DFT results

1. gaseous ZnMe2(PH3): PBE0-D3(BJ) Zn-C bond length (central atom to ligand) 1.938 Å, Zn-P bond length (central atom to ligand) 3.104 Å, intrinsic atomic orbital (IAO) charge of the central Zn atom 1.19 e, QTAIM charge on the central Zn 0.82 e
2. gaseous ZnMe(SMe): PBE0-D3(BJ) Zn-C bond length (central atom to ligand) 1.920 Å, Zn-S bond length (central atom to ligand) 2.155 Å, intrinsic atomic orbital (IAO) charge of the central Zn atom 1.17 e, QTAIM charge on the central Zn 0.83 e
3. gaseous ZnMe(dmae), name: (2-dimethylaminoethoxo)(methyl)zinc: ωB97X-D3(BJ) distance from central Zn to ligand C 1.949 Å, internuclear separation R(Zn–O) 1.844 Å, internuclear separation R(Zn–N) 2.219 Å, bond angle ∠(C–Zn–N) 116 deg, bond angle ∠(C–Zn–O) 158 deg, bond angle ∠(N–Zn–O) 86 deg
4. gaseous ZnMe2(PMe3): PBE0-D3(BJ) Zn-C bond length (central atom to ligand) 1.954 Å, Zn-P bond length (central atom to ligand) 2.676 Å, intrinsic atomic orbital (IAO) charge of the central Zn atom 1.22 e, QTAIM charge on the central Zn 0.81 e